First-principles data

| Crystal | Space group | Theory | Result | expt. |
|---|---|---|---|---|
| RbKGe2Cl6 | Pc | HSE06 | computed band gap 3.47 eV | - |
| Mo2Co3Si Laves phase | - | r2SCAN | density 9.23 g/cm³; energy above competing phases 28 meV/atom; cohesive energy 5.20 eV/atom; states at Fermi level 1.00 per eV per atom | - |
| ErPdSn | Pnma | PBE | energy of formation -0.90 eV/atom | - |
| RbAs4O6F | P1 | rev-vdW-DF2 | net moment 0.00 μB/atom | - |
| Sc2MgSi2 | P4/mbm | r2SCAN | net moment 0.00 μB/atom | - |
| Rb2NaVO4 | P-421m | r2SCAN | net moment 0.00 μB/atom | - |
| Na2AlCrO4 | P2/m | r²SCAN+U | volume 9.8 Å³/atom | - |
| Cr2UO6 | P-31m | r²SCAN+U | density 7.25 g/cm³; energy above competing phases -21 meV/atom | Cr2UO6 (phase not stated): density 7.31 g/cm³ (calculated from X-ray cell, powder X-ray diffraction) |